Calculated properties

compound, space group, system, theory, remark, result
Ti5RuFe4, P4/mmm, "(110) surface, 6.3 Å film", DFT (PBEsol), -, magnetic moment 0.16 μB/atom
CaMg8Al4, C2/m, "neutral Ca-on-Mg antisite (14-fold site), 26-atom cell, from the pure elements", DFT (PBEsol), -, formation energy -0.08 eV
P4N6O (010) surface, Pnnm, 10.3 Å film, HISS, -, theoretical smallest direct gap 4.705 eV
LiTaO2, P6_3/mmc, -, SevenNet-0 (machine-learned potential), without LO-TO splitting, highest zone-center phonon 713 cm-1
RuPt2 (001) surface, I4/mmm, 17.5 Å film, rev-vdW-DF2, doubtful: it includes the strain energy of another functional's geometry, surface energy 1.99 J/m2
Ca4AlSn3, I4/mcm, -, DFT-LDA, doubtful: it includes the strain energy of another functional's geometry, formation energy -0.63 eV/atom
HfNbAg2Ge4, Imma, -, r2SCAN-L, -, density of states within about 0.4 eV of the Fermi level 0.254 states/eV per atom
MgCu2In, P6_3/mmc, "Ni dopant on a Cu site, 1 in 12", MACE-MPA-0 (machine-learned potential), -, substitution energy -0.23 eV